First-principles data

Within r²SCAN+rVV10, Ca,W-codoped polar orthorhombic ZrO₂ (Pca2₁) with 6.25% Ca and 6.25% W on the cation sites (stress-free, single Zr₂₈Ca₂W₂O₆₄ special quasirandom structure, collective polarization reversal through the Pbcm intermediate with oxygen crossing the cation planes) (remark: this method missed its lab check; real films switch at far lower fields) is found to have an intrinsic Ec from the steepest slope of the path (forward) of 13.9 MV/cm and an ideal coercive field from the steepest point of the switching energy profile, backward of 13.8 MV/cm.
Within PBEsol, polar orthorhombic (Pca21) Hf0.5Zr0.5O2 with Ca on 6.25% of the cation sites and compensating vacancies on 3.12% of the O sites ((111) film at 0% biaxial strain, one quasi-random Hf15Zr15Ca2O62 cell, uniform polarization reversal through the tetragonal structure) (remark: the same calculation in r2SCAN+rVV10 missed its lab check; the tetragonal structure is distorted; real films switch at far lower fields) is found to have an intrinsic Ec from the steepest slope of the path (forward) of 11.6 MV/cm and an ideal coercive field from the steepest point of the switching energy profile, backward of 8.2 MV/cm.
Within r2SCAN, Pca2₁ Hf₀.₅Zr₀.₅O₂ with 3.12% Sc on cation sites and 1.56% F on anion sites (stress-free, single Zr₁₆Hf₁₅ScO₆₃F special quasirandom structure, collective polarization reversal through the nonpolar tetragonal intermediate) (remark: the same calculation in r2SCAN+rVV10 missed its lab check; real films switch at far lower fields) is found to have an intrinsic Ec from the steepest slope of the path (forward) of 14.4 MV/cm and an ideal coercive field from the steepest point of the switching energy profile, backward of 13.6 MV/cm.
Within LDA, polar orthorhombic (Pca21) Hf0.5Zr0.5O2 with La on 6.25% of the cation sites and W on 3.12% of the cation sites (stress-free, one quasi-random Zr15Hf14La2WO64 cell, uniform polarization reversal through the tetragonal structure) (remark: the same calculation in r2SCAN+rVV10 missed its lab check; real films switch at far lower fields) is found to have an intrinsic Ec from the steepest slope of the path (forward) of 16.0 MV/cm and an ideal coercive field from the steepest point of the switching energy profile, backward of 13.8 MV/cm.
Within LDA, Hf₀.₅Zr₀.₅O₂:Mg (Pca2₁, 6.25% cation-site substitution, 3.12% of O sites vacant for charge balance) (0% biaxially strained (001) film, disorder represented by a single Hf₁₅Zr₁₅Mg₂O₆₂ SQS, concerted polarization flip via Pbcm as the oxygens pass between cations from one side of their plane to the other) (remark: the same calculation in r2SCAN+rVV10 missed its lab check; real films switch at far lower fields) is found to have an intrinsic Ec from the steepest slope of the path (forward) of 22.7 MV/cm and an ideal coercive field from the steepest point of the switching energy profile, backward of 14.6 MV/cm.
polar orthorhombic (Pca21) ZrO₂ with Ce on 12.5% of the cation sites (0% biaxially strained (001) film, disorder represented by a single Zr₂₈Ce₄O₆₄ SQS, concerted polarization flip along the tetragonal pathway) was studied in r2SCAN (remark: the same calculation in r2SCAN+rVV10 missed its lab check; real films switch at far lower fields), where its intrinsic Ec from the steepest slope of the path (forward) equals 7.0 MV/cm and its ideal coercive field from the steepest point of the switching energy profile, backward equals 6.4 MV/cm.
polar orthorhombic (Pca21) ZrO₂ with Sn on 6.25% of the cation sites ((111) film, +2% biaxial strain, Zr₃₀Sn₂O₆₄ SQS cell, homogeneous polarization switching with polar and spacer layers interchanged) was studied in r²SCAN+rVV10 (remark: this method missed its lab check; another path to the same state is lower; real films switch at far lower fields), where its intrinsic Ec from the steepest slope of the path (forward) equals 11.1 MV/cm and its ideal coercive field from the steepest point of the switching energy profile, backward equals 11.0 MV/cm.
Within PBEsol, ZrO₂:Ho (Pca2₁, 6.25% cation-site substitution, 1.56% of O sites vacant for charge balance) (zero stress, single Zr₃₀Ho₂O₆₃ SQS cell, homogeneous polarization switching with polar and spacer layers interchanged) (remark: the same calculation in r2SCAN+rVV10 missed its lab check; real films switch at far lower fields) is found to have an intrinsic Ec from the steepest slope of the path (forward) of 7.7 MV/cm and an ideal coercive field from the steepest point of the switching energy profile, backward of 5.6 MV/cm.